Formula, Symmetry, System, Functional, Remark, Result
HfGeO4, P4/nbm, "(100) surface, 10.2 Å film", r2SCAN+D3(BJ)-ATM, -, valence band maximum below the vacuum level 7.83 eV
MgIrGe, "P-62m, #189", -, SevenNet-0 (machine-learned potential), -, bulk modulus K 134 GPa
Sn3Ge4, "P-1, #2", "Sb-for-Sn substitution (site 3 of 3), site fraction 1/12", HSE06, doubtful: it includes the strain energy of another functional's geometry, substitutional energy 0.64 eV
ordered Zn0.25Cd0.75SiAs2, "C2, #5", -, r²SCAN, -, formation enthalpy -0.21 eV atom⁻¹